Crystal & Symmetry & Functional & Remark & Ba3Pb2Nb4O15–Sr3Pb2Nb4O15 mixing energy (P3m1 endmembers as reference) [meV/atom] \\
\hline
BaSr2Pb2Nb4O15 & No. 156 & MACE-MPA-0 (machine-learned potential) & doubtful: the cell and its end members may not have kept one structure & -3.393 \\